{"compound": "cubic Mg3CdTe4", "space_group": "P-43m", "system": "Zn substituting for Cd, an ordered alloy", "method": "DD-RSH-CAM", "distance between Zn and its nearest neighbor Te in the +2 charge state [Å]": 2.58, "Zn displacement from the ideal lattice site, charge state +2 [Å]": 0.54, "distance between Zn and its nearest neighbor Te in the 0 charge state [Å]": 2.70, "Zn displacement from the ideal lattice site, charge state 0 [Å]": 0.01}